Calculated properties

DFT (r2SCAN) predicts that the (100) surface of BaMgBiF (P4/nmm) (thickness t = 9.3 Å) has a CBM depth below vacuum of 2.14 eV.
HSE12s predicts that the (10-11) surface of BaZn₂Sb₂ (P-3m1) (thickness t = 10.5 Å) (remark: doubtful: this k-mesh is coarse for a metal) has an IP of 3.93 eV.
MS0 gives a Mg_Au center (next to 2 S) in BaAu₂SiS₃Se (P1) (25% Mg doping) a theoretical largest eigenvalue gap in the neighborhood of the Fermi level of 0.954 eV and a theoretical ε(lowest unoccupied) − ε(highest occupied) of 0.000 eV.
DFT (PBEsol) gives a Fe_Mn center (site 2 of 2) in Rb₂Mn₃O₄ (P-1) (1 in every 12 substituted) (remark: not the ground state; doubtful: the moment doesn't fit the electron count, so bands are partly filled on this k-mesh) a net magnetic moment of the simulation cell (spin only) of 58.88 Bohr magnetons and a maximum atom-resolved spin moment of 4.023 Bohr magnetons.
DFT (r2SCAN) predicts that BaMgGa₃ (I-4m2) has a bulk modulus of 47 GPa.
DFT (PBEsol) predicts that Ta substituting for Ga in chalcopyrite CuGaSe2 (I-42d) (1 in 10) has a substitutional energy of 1.99 eV.
rVV10 gives TiMo₃S₇Te (P3m1) a lattice parameter along the a axis of 3.265 Å and a unit cell dimension c of 25.47 Å.
hybrid DFT (HSE06) predicts that a Zr_Nb center (8-fold site) in Nb₅W₄ (I4/mmm) (1 in every 15 substituted) has a density of states within about 0.4 eV of the Fermi energy of 0.712 states/eV per atom.
HISS gives CaRh₂GaSi (P4/nmm) a density of states within about 0.2 eV of the Fermi energy of 0.242 states/eV per atom.
r2SCAN+rVV10 predicts that a neutral B interstitial in Mg4Zn3 (R-3) (28-atom cell) has a density of states within about 0.4 eV of the Fermi energy of 0.296 states/eV per atom.
mBEEF predicts that a neutral Cs vacancy (7-fold site) in Cs2AgCl (Cmcm) (40-atom cell, from the pure elements) (remark: doubtful: it includes the strain energy of another functional's geometry) has a formation enthalpy of 1.04 eV.
DFT (PBEsol) gives In₄Sn₄BiSb₃ (P-43m) an enthalpy of formation of 0.12 eV per atom.
DFT (r2SCAN) predicts that a Ta_Ge center in α-PbO2-type germanium oxide (Pbcn) (25% Ta doping) has a lattice parameter along the a axis of 4.479 Å, a unit-cell edge length b of 5.443 Å, a unit cell dimension c of 4.941 Å, an avg. dopant–NN distance (6 neighbors) of 2.007 Å and a change in average atomic volume of 9.965 %.
r2SCAN+SOC predicts that Pb substituting for Sb in Pd5Cu2Sb (Fmmm) (1 in 4) (remark: doubtful: it includes the strain energy of another functional's geometry) has a substitutional energy of 0.81 eV.
MACE-MPA-0 (machine-learned potential) predicts that a S_Cl center (3-fold site) in alpha-Y₂NCl₃ (1 in every 12 substituted) has a substitutional energy of 1.81 eV.
DFT (r2SCAN) gives a neutral Sc_Ru center in Sc₃RuAl₂ (P4/mmm) (24-atom cell, chemical potentials of the pure elements) a formation enthalpy of 2.43 eV.